{"compound": "AuGeSe", "space_group": "Pca21", "method": "r²SCAN", "zz component of the Ge electric-field-gradient tensor in its principal axis system [×10²¹ V/m²]": 1.82, "ηQ(Ge)": 0.34, "magnitude of the Ge quadrupole coupling constant [MHz]": 8.64, "highest ν_NQR(Ge) [MHz]": 1.43, "zz component of the Se electric-field-gradient tensor in its principal axis system [×10²¹ V/m²]": -3.89, "ηQ(Se)": 0.96}
{"compound": "Ba12InC18H4", "space_group": "C2/m", "method": "r2SCAN+rVV10", "zz component of the In electric-field-gradient tensor in its principal axis system [×10²¹ V/m²]": 0.23, "ηQ(In)": 0.05, "magnitude of the In quadrupole coupling constant [MHz]": 4.33, "highest ν_NQR(In) [MHz]": 0.722}
{"compound": "CaSc2Ga4", "space_group": "Immm", "method": "r²SCAN", "zz component of the Ca electric-field-gradient tensor in its principal axis system [×10²¹ V/m²]": 0.78, "ηQ(Ca)": 0.95, "magnitude of the Ca quadrupole coupling constant [MHz]": 0.772, "highest ν_NQR(Ca) [MHz]": 0.150, "zz component of the Sc electric-field-gradient tensor in its principal axis system [×10²¹ V/m²]": -1.21, "ηQ(Sc)": 0.16}
{"compound": "K2Na2LiReO6", "space_group": "C2/m", "method": "r²SCAN", "zz component of the Re electric-field-gradient tensor in its principal axis system [×10²¹ V/m²]": -16.8, "ηQ(Re)": 0.54, "magnitude of the Re quadrupole coupling constant [MHz]": 786, "highest ν_NQR(Re) [MHz]": 224}
{"compound": "CsAg2AsO4", "space_group": "I-42m", "method": "r²SCAN", "zz component of the Cs electric-field-gradient tensor in its principal axis system [×10²¹ V/m²]": -2.14, "ηQ(Cs)": 0.00, "magnitude of the Cs quadrupole coupling constant [MHz]": 0.177, "highest ν_NQR(Cs) [MHz]": 0.038, "zz component of the Ag electric-field-gradient tensor in its principal axis system [×10²¹ V/m²]": 8.41, "ηQ(Ag)": 0.00}
{"compound": "Ba8Si", "space_group": "I4/mmm", "method": "r²SCAN", "zz component of the Si electric-field-gradient tensor in its principal axis system [×10²¹ V/m²]": -4.32, "ηQ(Si)": 0.00}
{"compound": "BaAg4Zn4", "space_group": "I4/m", "method": "r²SCAN", "zz component of the Ba electric-field-gradient tensor in its principal axis system [×10²¹ V/m²]": 6.89, "ηQ(Ba)": 0.00, "magnitude of the Ba quadrupole coupling constant [MHz]": 39.3, "highest ν_NQR(Ba) [MHz]": 19.7, "zz component of the Ag electric-field-gradient tensor in its principal axis system [×10²¹ V/m²]": 3.93, "ηQ(Ag)": 0.54}
{"compound": "KTaV2O8", "space_group": "Pnma", "method": "r²SCAN", "zz component of the K electric-field-gradient tensor in its principal axis system [×10²¹ V/m²]": 1.14, "ηQ(K)": 0.69, "magnitude of the K quadrupole coupling constant [MHz]": 1.66, "highest ν_NQR(K) [MHz]": 0.895, "zz component of the Ta electric-field-gradient tensor in its principal axis system [×10²¹ V/m²]": -4.28, "ηQ(Ta)": 0.78}